Computed values

PBEsol with a finer k-mesh on r2SCAN+rVV10 geometries run on short-circuited W(110)/ZrO2(001)/W(110) capacitor with a polar Pca2_1 film, 8-cation-plane slab, bcc W in-plane strained to the film, sharp interfaces, single domain, polarization measured from the cubic fluorite phase, top interface carrying 1/2 fewer O and 1/2 extra F per outermost cation, P toward the top interface (remark: not checked against measurements; includes any change in the interface's reconstruction) finished: energy change from the stoichiometric interface (relative to O2 and F2 at 0 K, uncorrected) = 0.36 eV per O replaced
r2SCAN on r2SCAN+rVV10 geometries run on pristine am-Al2O3 surface, Cl atom (bonded to B, and to Al of the surface; one of 2 alike) of intact adsorbed BCl3, 0.90 nm⁻² coverage (remark: one small patch, and a learned potential made the glass; at best metastable, as a reacted form is lower; a bond of the surface opens) finished: ground-state partial charge on Cl from Bader analysis = -0.73 e, final-state Bader charge of Cl, including the core-hole charge = 0.00 e, adsorbate Bader electron gain in the core-hole state (overstates charge transfer) = 0.16, initial-state Cl 2p3/2 CLS range over like atoms (max − min) = 0.27 eV
r2SCAN on HSE06 geometries run on GaN, indium incorporated on the gallium sublattice neighboring interstitial fluorine, charge 0, spin 1/2, about C1 symmetry, nucleus: Ga with 4 N at 1.90 to 1.93 Å, 1.9 Å from the atom with the most spin (remark: this charge is never the stable one) finished: net unpaired spin inside the atomic Voronoi polyhedron = -0.006 electrons
BEEF-vdW on rescaled rev-vdW-DF2 geometries run on subsurface P interstitial at the Si-terminated PtSi(011) surface, b < a < c setting, P coverage 1.3 nm⁻², lowest-energy site ≤ 2.37 Å deep (remark: the same calculation in rev-vdW-DF2 missed its lab check on pure metals; metastable, as a structure with a displaced host atom lies over 1 eV lower) finished: P absorption energy E_abs referenced to gas-phase PH3 − 3/2 H2 (negative values are exothermic) = 2.28 eV, relative energy (on-surface phosphorus taken as zero) = 2.51 eV